r2SCAN+rVV10 gives zinc blende ZnO with Li on 4.17% of the cation sites and B on 4.17% of the cation sites (stress-free, one quasi-random Zn44Li2B2O48 cell) a volume per cation site of 22.57 Å³.

r2SCAN+rVV10 gives non-polar orthorhombic (Pbcn) HfO2 with Si on 3.12% of the cation sites and Ce on 3.12% of the cation sites (stress-free, one quasi-random Hf30SiCeO64 cell) a volume per cation site of 36.07 Å³.

r2SCAN+rVV10 gives Ca-Ge codoped zincblende GaN with 25% and 25% of the cations replaced, respectively (stress-free, one quasi-random Ga24Ca12Ge12N48 cell) a volume per cation site of 25.27 Å³.

r2SCAN+rVV10 predicts that polar orthorhombic (Pca21) Hf0.5Zr0.5O2 with Sr on 3.12% of the cation sites and compensating vacancies on 1.56% of the O sites ((111) film at -2% biaxial strain, one quasi-random Zr16Hf15SrO63 cell, uniform polarization reversal with the polar and spacer layers swapping roles) has a volume per cation site (at the transition state) of 33.56 Å³ and a calculated band gap (at the transition state) of 4.2 eV.

r2SCAN+rVV10 gives antipolar o-ZrO2 (Pbca) with 3.12% Zn cation substitution compensated by 1.56% vacancies on the O sublattice (clamped to the polar phase's (111) plane at -2% biaxial strain, in its own lowest orientation, one quasi-random Zr31ZnO63 cell) a volume per cation site of 33.04 Å³ and a mean in-plane stress (positive if tensile) of -6.3 GPa.

r2SCAN+rVV10 predicts that the polar Pca2₁ phase of HfO2 with 6.25 cat.% Al and 6.25 cat.% V (stress-free, one quasi-random Hf28Al2V2O64 cell, uniform polarization reversal through the tetragonal structure) (remark: the tetragonal structure is distorted) has a volume per cation site (at the transition state) of 33.15 Å³ and a calculated band gap (at the transition state) of 2.3 eV.

r2SCAN+rVV10 gives polar orthorhombic (Pca21) Hf0.5Zr0.5O2 with Er on 6.25% of the cation sites and compensating vacancies on 1.56% of the O sites ((111) film at +2% biaxial strain, one quasi-random Hf15Zr15Er2O63 cell, uniform polarization reversal with the polar and spacer layers swapping roles) (remark: 4f levels left out) a volume per cation site (at the transition state) of 34.32 Å³ and a calculated band gap (at the transition state) of 4.1 eV.

r2SCAN+rVV10 predicts that zb-GaN:Cr with Cr on 8.33% of cation sites (stress-free, one quasi-random Ga44Cr4N48 cell) has a volume per cation site of 22.68 Å³ and a net spin moment of the cell (from a start with parallel spins) of 12 μB.

r2SCAN+rVV10 gives wurtzite AlN with Mg on 8.33% of the cation sites and Zr on 8.33% of the cation sites ((0001) film at -1% biaxial strain, one quasi-random Al40Mg4Zr4N48 cell, uniform polarization reversal through the layered hexagonal structure) a volume per cation site (at the transition state) of 19.47 Å³, a c/a ratio (at the transition state) of 1.449 and a calculated band gap (at the transition state) of 2.0 eV.

r2SCAN+rVV10 gives the polar Pca2₁ phase of Hf0.5Zr0.5O2 with 6.25 cat.% Al and Cl on 3.12% of anion sites (stress-free, one quasi-random Hf15Zr15Al2O62Cl2 cell, uniform polarization reversal with the polar and spacer layers swapping roles) a volume per cation site (at the transition state) of 34.18 Å³ and a calculated band gap (at the transition state) of 4.4 eV.

r2SCAN+rVV10 predicts that wz-AlN:Sr,Hf with 8.33% Sr and 8.33% Hf as percentages of all cation sites (stress-free, one quasi-random Al40Sr4Hf4N48 cell, uniform polarization reversal through the layered hexagonal structure) has a volume per cation site (at the transition state) of 21.79 Å³, a c/a ratio (at the transition state) of 1.276 and a calculated band gap (at the transition state) of 2.6 eV.

r2SCAN+rVV10 gives polar orthorhombic (Pca21) Hf0.5Zr0.5O2 with Se on 3.12% of the anion sites (stress-free, one quasi-random Hf16Zr16O62Se2 cell, uniform polarization reversal with the polar and spacer layers swapping roles) a volume per cation site (at the transition state) of 36.84 Å³ and a calculated band gap (at the transition state) of 2.7 eV.

r2SCAN+rVV10 gives antipolar o-HfO2 (Pbca) with 6.25% Lu cation substitution compensated by 1.56% vacancies on the O sublattice (clamped to the polar phase's (001) plane at 0% biaxial strain, in its own lowest orientation, one quasi-random Hf30Lu2O63 cell) a volume per cation site of 33.32 Å³ and a mean in-plane stress (positive if tensile) of 1.7 GPa.

r2SCAN+rVV10 predicts that La-doped polar orthorhombic HfO2 (Pca2₁) with La on 12.5% of cation sites, compensating vacancies on 3.12% of O sites, and the dopants filling adjacent cation planes normal to b in turn (stress-free, Hf28La4O62 cell) has a volume per cation site of 34.49 Å³ and a mean polar displacement of the anions from their fluorite sites of 0.256 Å.

r2SCAN+rVV10 predicts that wz-GaN:Sr,Si with 8.33% Sr and 8.33% Si as percentages of all cation sites (stress-free, one quasi-random Ga40Sr4Si4N48 cell, lowest unconstrained path found for polarization reversal in 48 formula units) has a volume per cation site (at the transition state) of 23.95 Å³, a c/a ratio (at the transition state) of 1.643 and a calculated band gap (at the transition state) of 1.6 eV.

r2SCAN+rVV10 predicts that polar orthorhombic (Pca21) ZrO2 with La on 6.25% of the cation sites and compensating vacancies on 1.56% of the O sites ((001) film at 0% biaxial strain, one quasi-random Zr30La2O63 cell, lowest unconstrained path found for polarization reversal in 32 formula units) has a volume per cation site (at the transition state) of 34.59 Å³ and a calculated band gap (at the transition state) of 4.3 eV.